Formula; Space group; System; Functional; Remark; Result
HfSnS3Te; Cm; neutral Sn antisite on the S site (site 2 of 6), 24-atom cell, from the pure elements; HSE06+D3(BJ); doubtful: it includes the strain energy of another functional's geometry; ΔEf 1.55 eV
In4Ga3As3Sb4; P1; substitutional Te impurity at the As site (next to 4 In), 1 in 6; GGA-PBEsol; -; calculated electronic gap between occupied and empty levels 0.000 eV
gallium telluride (Ga2Te3); Cm; neutral missing Ga atom, 35-atom cell; GGA-PBEsol; -; "mean outward NN displacement Δr around the defect -0.243 Å; maximum displacement of a host atom from its unrelaxed position 0.907 Å"
Ag-Cu-Sn compound AgCuSn; I4/mmm; -; GGA-PBEsol; without LO-TO splitting; highest-frequency Γ mode without LO–TO splitting 183 cm^-1